crystal & space group & method & remark & directionally averaged hole effective mass (harmonic mean) [m0] \\
\hline
orthorhombic B$_{3}$NP$_{2}$ & No. 44 & r²SCAN & - & 0.279 \\
Rb2SnBrI3 & Immm & HLE16 & - & 0.236 \\
RbIrSe2 & R-3m & GAM & - & 0.919 \\
monoclinic NaAl$_{2}$S$_{3}$I & No. 8 & optB88-vdW & doubtful & 0.762 \\